Task: estimate the r²SCAN result for K substituting for Sr in Sr2Pt3Sn in R-3m (1 in 8).
Answer: a-axis length 5.807 Å, c lattice constant 13.19 Å, average bond length at the dopant site (16 nearest neighbors) 3.372 Å and atomic volume change ΔΩ/Ω_0 -0.030 %

Task: estimate the GGA-PBEsol result for the (100) face of tetragonal Ag3SiTe4 in I-42m (t_film = 6.2 Å).
Answer: surface energy σ 0.35 J m-2

Task: estimate the PBEsol+DMFT result for trigonal RhCoNiAl3 in P3m1.
Answer: long-time d-shell moment in the paramagnet (maximum over sites) 0.388 Bohr magnetons and largest equal-time local magnetic moment of any d shell 1.368 Bohr magnetons

Q: What does mBEEF give for an atomically thin sheet of monoclinic tantalum triselenide in P2_1/m (2-layer slab)?
A: The density of states within about 0.2 eV of the Fermi energy is 0.134 states/eV per atom.

Q: What does r²SCAN give for Bi-site Sn (site 2 of 2) in rhombohedral LaScBi2O6 in R3 (substitution level 1/6)?
A: The substitution energy is -0.12 eV.

Task: estimate the LDA result for the (001) face of monoclinic SrAgVTe3 in P2_1/m (t_film = 9.4 Å) (remark: doubtful: it includes the strain energy of another functional's geometry).
Answer: surface energy σ 0.50 J m-2

Q: What does BEEF-vdW give for a neutral C self-interstitial in rhombohedral Zr2TiMoC4 in R3m (32-atom supercell)?
A: The density of states within about 0.4 eV of the Fermi energy is 0.268 states/eV per atom.

Q: What does BEEF-vdW give for monoclinic Sn4BiAsP in P2_1/m (remark: doubtful: it includes the strain energy of another functional's geometry)?
A: The E_f is 0.07 eV/atom.

Q: What does HSE give for the (110) surface of Nb2IrPd in P4/mmm (4.0 Å film)?
A: The calculated E_g is 0.00 eV.

Q: What does LDA give for monoclinic VSnS2Se2 in Pm?
A: The density of states within about 0.4 eV of the Fermi energy is 0.592 states/eV per atom, the spin polarisation near the Fermi level is 19.32 % and the highest spin moment of any atom is 0.548 Bohr magnetons.

Task: estimate the HSE result for monoclinic Cd3Hg2Se2Te3 in Cm.
Answer: E_f -0.50 eV/atom

Q: What does HSE12s give for the (11-20) face of hexagonal Sc2SbTe in P6_3/mmc (t_film = 6.1 Å)?
A: The calculated E_g is 0.00 eV.

Task: estimate the r2SCAN+rVV10 result for monoclinic ZrTiCoNiGe2 in Pm.
Answer: atomic volume 14.5 Å³/atom

Q: What does GGA-PBEsol give for orthorhombic K3H2F in Immm?
A: The Hill shear modulus is 13.21 GPa, the modulus of elasticity (Hill average) is 32.28 GPa, the Poisson's ratio (Hill) is 0.222, the polycrystalline P-wave velocity is 4.458 km/s, the transverse sound velocity v_t of the polycrystalline aggregate is 2.666 km/s and the Debye temperature Θ_D from the average sound velocity is 320.4 K.

Task: estimate the r²SCAN result for cubic LiMoOsAl in F-43m.
Answer: E_f -0.34 eV/atom

Task: estimate the HSE result for a neutral Cs-site vacancy in cubic Cs2CdNiF6 in Fm-3m (30-site supercell, all Δμ = 0 relative to the elemental phases) (remark: not the ground state; doubtful: it includes the strain energy of another functional's geometry).
Answer: formation energy E_f 6.18 eV